Calculated properties

RPBE on r2SCAN geometries predicts that Sc diffusing by the vacancy mechanism in MoN in Pnma (substituting for Mo, with an Mo vacancy partner, cell setting b < c < a, rich conditions bounded by the elemental phases or by spontaneous vacancy formation, other compounds neglected) (remark: the same calculation in r2SCAN missed its lab check; the perfect host can distort, which makes this less sure; a structure wasn't relaxed in its final electronic state; diffusion in real samples may be far faster) has an activation energy of diffusion with equilibrium vacancies, Mo-rich of 2.95 eV and an activation energy of diffusion with equilibrium vacancies, N-rich of 2.51 eV.
HISS predicts that Os on the Al site in wurtzite AlN (net spin moment: 2 μB for charge -1, 3 μB for charge -2) (remark: this method missed its lab check) has a (2-/-) thermodynamic transition level above the valence band edge of 5.08 eV and a (2-/-) thermodynamic transition level below the conduction band edge of 1.53 eV.
r2SCAN+rVV10 gives polar Pca2₁ Hf₀.₅Zr₀.₅O₂ with cation-site fractions of 6.25% Ge and 6.25% Ce (stress-free cell, one SQS of composition Hf₁₄Zr₁₄Ge₂Ce₂O₆₄, uniform +P to -P reversal, polar ↔ spacer layers) an average anion displacement relative to the cations of 0.463 Å and an effective anion charge averaged over the switching path of -1.93 e.
RPBE gives O diffusion along the coincidence interface of Ru(0001) with TiN(001) (matched at 16:11 surface cells, rotated by 4.3°, TiN strained by 3.1% and -0.2%) (remark: the same calculation in r2SCAN missed its lab check; an idealized interface) a segregation energy from the energetically most favorable site in bulk ruthenium (negative if exothermic) of -2.22 eV.
RPBE//rev-vdW-DF2 gives the reaction Mo((CH3)3CN)2(N(CH3)2)2* → Mo((CH3)3CN)2(CH3NCH2)(N(CH3)2)* + H* on Mo(110) precovered with 2.3 (CH3)3CN per nm² (surface cell area 1.75 nm²) (remark: the reactant is unbound in this method, so this means little) an activation energy from the adsorbed reactant of 1.02 eV.
r2SCAN predicts that a single oxygen vacancy near the interface between (100)-oriented orthorhombic HfO₂ and the amorphous SiO₂ beneath it (0.7 Å into the orthorhombic HfO2 from interface 1, at a site bonded to 2 Hf, Fermi level at the VBM of orthorhombic HfO2, against O2 molecules) (remark: one site in one model; a lower state of another sort isn't counted; not checked against measurements) has a ΔHf (q = +2) of -0.91 eV.
r2SCAN predicts that Zn2SnO4 (P4122) with Ga on 12.5% of the Zn sites (3.1×10²¹ cm⁻³) (periodic array of neutral dopants, site beside 6 O, at the undoped r2SCAN lattice, a competing form, moved to the site beside 4 O, site symmetry 2) (remark: not checked against measurements) has a ΔE with respect to the energetically preferred structure of site symmetry 2 of 0.23 eV, an avg. NN bond length at the Ga atom of 1.909 Å, a d_min(Ga–NN) of 1.893 Å, a largest distance from Ga to a nearest neighbor of 1.924 Å and an off-site displacement of the gallium atom of 0.01 Å.
HSE06 ΔSCF on r2SCAN geometries gives Hf on Al's site next to a vacancy of O in alpha-Al2O3 in R-3c (charge +1, atom: Hf with 5 O at 1.99 to 2.27 Å, part of the defect) (remark: such values missed their lab check, which had only other elements; the frozen core may make Hf's shifts 10 to 20% too large) a Hf 4f XPS chemical shift vs. Hf on the Al site (q = +1) of -0.22 eV.
r2SCAN molecular dynamics gives the recoil ejection of Hf from the surface of pristine monoclinic HfO₂(-111) (kick 25° from the outward normal at a random open azimuth to the Hf atom, which has 6 Hf-O bonds to the surface and lies 0.91 Å below the highest atom, 1.31 nm² cell at 0 K, one trajectory after a recoil of 28.91 eV, the departing fragment being the kicked atoms with any ligands that hung on them, less any that have broken away) (remark: may be off, as the trajectory didn't conserve energy well) a kinetic energy associated with the fragment's normal velocity at 304.28 fs of 1.25 eV and a kinetic energy associated with the fragment's normal velocity at 346.73 fs of 1.04 eV.
HISS predicts that a defect pair of Be on the Ga site and a vacancy on the Ga sublattice in wurtzite GaN in P6₃mc (net spin moment: 2 μB for charge 0, 3 μB for charge -1) (remark: the same atoms are lower as another defect; may be a broken-symmetry spin state; the spin is unsure; the carrier's state changes on the way, so the curve is extrapolated; the carrier changes its orbital on the way; from an extrapolated curve; such barriers missed their lab check, and real ones can be far lower) has a classical electron capture barrier at charge 0 from the configuration coordinate diagram of 1.17 eV.
transition-state theory on r2SCAN+rVV10 gives the ligand transfer F* + TiCl4 → Cl* + TiFCl3, which hands Cl to a top Zr atom (originally bonded to 6 F; already with 1 Cl in place of as many F) on (100) crystal plane of beta-phase ZrF₄, as a surface (1.54 nm² surface cell) (remark: this method missed its lab check on barriers; a higher saddle may lie on the way; a lower path may exist; the products lie above the transition state) a lg(r/s⁻¹) per free surface site at 150 °C, starting from the gas at a pressure of 1 Torr of -1.4, a lg(r/s⁻¹) per free surface site at 250 °C, starting from the gas at a pressure of 1 Torr of -1.0, a lg(r/s⁻¹) per free surface site at 350 °C, starting from the gas at a pressure of 1 Torr of -0.7, a log10(k/s⁻¹) from the adsorbed state at 150 °C of 2.4, a log10(k/s⁻¹) from the adsorbed state at 250 °C of 4.4 and a log10(k/s⁻¹) from the adsorbed state at 350 °C of 5.7.
transition-state theory on r2SCAN+rVV10 with PBEsol's prefactor gives one Co adatom on surface-alloyed Cu(100) (top-layer atomic ratio Co:Cu = 1:3) (remark: not checked against measurements; the program warned about an electronic state; the added element's arrangement is assumed) a jump rate per path along the easiest diffusion direction at 25 °C of 7.0 s⁻¹, a jump rate per path along the easiest diffusion direction at 100 °C of 1700 s⁻¹, a jump rate per path along the easiest diffusion direction at 250 °C of 890000 s⁻¹ and a jump rate per path along the easiest diffusion direction at 400 °C of 2.9e+07 s⁻¹.
DD-r2SCAN gives O on the As site in cubic GaAs (net spin moment: 0 μB for charge +1, 1 μB for charge 0) (remark: one charge is never the lowest (negative U); such values missed their lab check) an emission bandwidth at 0 K for hole capture by a center of charge 0 of 0.18 eV.
r2SCAN predicts that an extra Y atom in silicon-rich hydrogenated amorphous silicon nitride (SiN:H) with 13% H (mean over cells' lowest sites) (remark: not checked against measurements; the glass is a bond-switching model; a charge between them is left out, as it didn't stay on the guest) has a (+/3+) thermodynamic transition level above the valence band edge of 0.04 eV.
HISS predicts that a defect pair of Zn on the In site and a H interstitial in bixbyite In₂O₃ (In site with O coordination number 6 and average bond distance 2.19 Å, supercell moment 1 μB for charge +1, 0 μB for charge 0, metastable atomic arrangement for charge +1) (remark: such values missed their lab check) has an emission bandwidth at 0 K for electron capture by a center of charge +1 of 0.54 eV.
PBEsol gives the band of the Hf-O stretch of OH bonded to Hf (the lower in wavenumber of 2 such; one mode per cell) at the reacting site after the step O-HfCl2(OH)* + H2O → O-HfCl(OH)2* + HCl (earlier: HfCl4 binds at O-H and loses Cl as HCl, then H2O replaces the grafted group's Cl with OH, releasing HCl) on (101) surface of α-cristobalite SiO₂ with 4.9 Q³ silanols/nm² (cell area 1.6 nm²) (remark: such values missed their lab check in r2SCAN+rVV10; the product may have lower forms) a harmonic vibrational wavenumber ν̃ of 552 cm⁻¹.
rev-vdW-DF2 gives the reaction Ru(cymene)(tmm)* → Ru(cymene)* + tmm* on Ru(0001) precovered with 7.5 NH per nm² (1.59 nm² cell, cymene: p-cymene, tmm: trimethylenemethane) (remark: this method missed its lab check on clean surfaces' barriers; the layer has a lower arrangement that the search missed; the layer rearranges into a lower form than its reference; the clean surface's value is doubtful; only an estimate, as no saddle converged; it binds differently on the clean surface) a transition-state destabilization relative to the clean surface, both energies referenced to the gas (positive = less stable) of 2.10 eV.
HSE06 on r2SCAN geometries gives an O atom (bonded to 3 Ga; 3.69 Å from the defect) at an O vacancy holding two H (charge +2; as one H on metal and a hydroxyl; the missing O was bonded to 3 Ga and 1 Zn; nearest metals Ga at 1.8 Å, Ga at 2.0 Å, Ga at 2.4 Å, Zn at 2.7 Å and Ga at 3.5 Å) in amorphous InGaZnO_x (In/Ga/Zn molar ratio 1/4/1) (remark: such values missed their lab check; a learned potential made the glass) a C_Q(¹⁷O) of 5.53 MHz.
r2SCAN predicts that an O vacancy in amorphous In-Hf-Zn oxide (In:Hf:Zn = 3:1:2) (mean over sites) (remark: a learned potential made the glass; probably too shallow; leaves out levels buried in the valence band, so may be too shallow; some of its traps are shallow in r2SCAN, and may ionise in a larger cell) has an Ed − EC (filled KS defect level), q = 0 of -0.81 eV.
r2SCAN gives interstitial C in diamond cubic Si in Fd-3m (net spin 1 μB at charge +1 and 0 μB at charge 0) a generalised configuration coordinate offset ΔQ between the +1 and 0 charge states of 0.81 amu^½ Å and a maximum displacement of any atom between the q = +1 and q = 0 geometries of 0.07 Å.
ωB97M-V on a saddle from the learned potential OrbMol-v2 gives the homogeneous gas-phase silylation step CrO₂Cl₂ + SiH₂Cl₂ → CrO₂(SiHCl₂)Cl + HCl (remark: not checked against measurements; DFT didn't confirm this saddle) a singlet TS electronic energy with respect to the isolated reactants of 135.9 kJ mol⁻¹.
r2SCAN+rVV10 predicts that the etch step (*N)2(*NH)Si(NH2) + HF(g) + NH3(g) → (*N)(*NH)SiF(NH2) + *NH + NH3(g) (HF breaking the Si-N back bond (to *N), with NH3 as the proton's relay) on a-Si₃N₄ (NH₂ areal density = 4.3 nm⁻², NH areal density = 4.3 nm⁻²) (at the Si atom initially coordinated to four N atoms at 1.71, 1.71, 1.81 and 1.85 Å, breaking the 1.81 Å bond, 1.16 nm² supercell) (remark: one patch of a glass that a learned potential made; one site of one small amorphous model; the surface is metastable, as it has a lower form) has a pre-reaction highest occupied energy level of the slab with respect to vacuum of -4.52 eV and a slab LUMO energy vs. vacuum before the reaction step of -0.78 eV.
r2SCAN predicts that Si on P's site at the In core of the 30° Shockley partial in InP in F-43m (Burgers vector 1/6⟨112⟩, line along ⟨110⟩, glide plane (111), core structure: glide set, with its core atoms paired along the line, one defect per 16.7 Å of line) (remark: this method missed its lab check in Si; includes the potential of a charged line, which depends on the cell) has a defect–dislocation binding energy at EF = EV + 0.56 eV, positive for attraction of 0.65 eV and a defect–dislocation binding energy at EF = EV + 1.01 eV, positive for attraction of 0.15 eV.
r2SCAN on r2SCAN+rVV10 geometries gives heavily Cl-doped γ-InSe (R3m), [Cl] = 5.3×10²⁰ cm⁻³ (3.12% of Se sites) (layered bulk, periodic neutral impurities, site with 3 In neighbors in the layer's upper half (z), cell held at the host r2SCAN+rVV10 lattice, SOC neglected) (remark: the same calculation in HSE06 missed its lab check) a Moss–Burstein shift from rigid-band filling of the pure host to the same electron concentration of 0.881 eV, a rigid-band electron optical effective mass of the undoped host at equal carrier density of 0.345 m₀ and an unscreened ħω_p (undoped host, rigid bands, same electron concentration) of 1.46 eV.